{"compound": "rhombohedral YbMo6Se8", "space_group": "R-3, #148", "method": "r2SCAN meta-GGA", "net magnetization [T]": 0.016, "spin polarization P at the Fermi energy [%]": -35}
{"compound": "rhombohedral EuPtH6", "space_group": "R-3m, #166", "method": "r2SCAN meta-GGA", "net magnetization [T]": 1.02, "spin polarization P at the Fermi energy [%]": 100}
{"compound": "rhombohedral Cs3Y3USe8", "space_group": "R-3m, #166", "method": "r2SCAN+rVV10", "net magnetization [T]": 0.046}
{"compound": "monoclinic Sc6C3S2", "space_group": "C2/m, #12", "method": "r2SCAN meta-GGA", "net magnetization [T]": 0.051, "spin polarization P at the Fermi energy [%]": -26}
{"compound": "cubic Mo3FeNiN", "space_group": "P2_13, #198", "method": "r2SCAN meta-GGA", "net magnetization [T]": 0.44, "spin polarization P at the Fermi energy [%]": -12}
{"compound": "MnZrSe4", "space_group": "C2/m", "method": "r2SCAN+rVV10", "net magnetization [T]": 0.25, "spin polarization P at the Fermi energy [%]": 67}
{"compound": "monoclinic Ba8Sn2Ge", "space_group": "C2/m, #12", "method": "r2SCAN meta-GGA", "net magnetization [T]": 0.089, "spin polarization P at the Fermi energy [%]": 59}
{"compound": "triclinic Sr2AgOsO6", "space_group": "P-1, #2", "method": "r2SCAN meta-GGA", "net magnetization [T]": 0.085, "spin polarization P at the Fermi energy [%]": 100}
{"compound": "tetragonal CrZn8", "space_group": "I4/mmm, #139", "method": "r2SCAN meta-GGA", "net magnetization [T]": 0.33, "spin polarization P at the Fermi energy [%]": -2}
{"compound": "ZnV2O(PO4)2", "space_group": "Pnma", "method": "r2SCAN+U", "net magnetization [T]": 0.29}
{"compound": "monoclinic InPuCl5", "space_group": "C2/c, #15", "method": "r2SCAN+rVV10", "net magnetization [T]": 0.23}
{"compound": "triclinic Co2IrBr8", "space_group": "P-1, #2", "method": "r2SCAN+U+rVV10", "net magnetization [T]": 0.041, "spin polarization P at the Fermi energy [%]": -68}